Calculated properties

We ran HSE06+D3(BJ) on monoclinic Al3GaTe2SeS in Cm, no. 8 and found that its V/N is 26.0 Å^3/atom. When tetragonal LiCuSc2Se4 in I-42m, no. 121 is calculated with DFT (LDA), the V/N is 23.6 Å^3/atom. When rhombohedral TaNbCuAl3 in R3m, no. 160 is calculated with PET-OMAD-S (machine-learned potential), the V/N is 14.8 Å^3/atom. We ran PET-OMat-S (machine-learned potential) on rhombohedral thallium(I) hexafluoroarsenate (TlAsF6) in R-3, no. 148 ((11-20) biaxial strain, ε = -1.5%) and found that its V/N is 16.6 Å^3/atom.